r2SCAN meta-GGA run on Ba2Au(PO4)2 (space group C2/m) finished: enthalpy of formation = -2.54 eV atom⁻¹